Calculated properties

CuAl2 (space group I4/mcm), C16 phase, under uniaxial tensile stress along [001] | DFT-r2SCAN | relative change in volume ΔV/V0 under 7.5% tensile strain: 3.0 %